Formula, Space group, Theory, Remark, Energy of formation [eV per atom], expt.
Ba3CaRu2O9, "P-3m1, trigonal", r2SCAN, -, -2.3, -
BaPdAlSi2, "I4mm, tetragonal", WC, -, -0.5, -
Hf2TiVN2, "Pm, monoclinic", rMS-RPBEl, doubtful: it includes the strain energy of another functional's geometry, -1.0, -
ordered Al0.25Ga0.75O, "P1, triclinic", vdW-DF2, -, -2.0, -
CsKS, "F-43m, cubic", RPA@r2SCAN, -, -1.3, -
TaSb2, P4/nmm, vdW-DF-cx, -, 0.2, -
L12 TiCo3, -, PET-OMat-S (machine-learned potential), -, -0.3, -
KAcPb2Se4, "I4/mmm, tetragonal", HSE06, -, -1.3, -
BaSc2S2Se2, "Cccm, orthorhombic", PBEsol, -, -1.8, -
Ga3PAs2, "Imm2, orthorhombic", PBEsol, -, -0.3, -
NaLi2P, Fm-3m, PET-OMat-S (machine-learned potential), -, -0.6, -
La2AgCu, "Amm2, orthorhombic", LDA, -, -0.1, -
Cs2MgSiTe4, I-42m, HSE06, doubtful: it includes the strain energy of another functional's geometry, -0.8, -
Au3NbSeTe3, "R3m, rhombohedral", PET-OMAD-S (machine-learned potential), -, -0.2, -
InAl3N3Sb, P3m1, PBEsol, -, -0.5, -
TaNb2W2Ru, "Cmmm, orthorhombic", PET-OMAD-S (machine-learned potential), -, 0.0, -
Cd3ZnTe4, Cm, MACE-MPA-0+D3(BJ) (machine-learned potential), -, -0.4, -
Ti2Ni5Pd, "I4/mmm, tetragonal", r2SCAN+rVV10, -, -0.5, -
ordered In2.5Ga0.5AsBi2, "C2, monoclinic", WC, doubtful: it includes the strain energy of another functional's geometry, 0.0, -
Ag3BiSe4, "C2/m, monoclinic", r2SCAN, -, -0.2, -
SrHfNbVO8, "Cm, monoclinic", HSE06, -, -3.0, -
NaSr2InI5Br, P1, MACE-MPA-0 (machine-learned potential), -, -1.6, -
TaW2N3, "Cm, monoclinic", HSE06, doubtful: it includes the strain energy of another functional's geometry, -0.4, -
AuAg, "P4/nmm, tetragonal", PBEsol, -, 0.0, "Ag0.5Au0.5 (alloy, Fm-3m): formation enthalpy = -0.95 kcal/mol (solid solution)"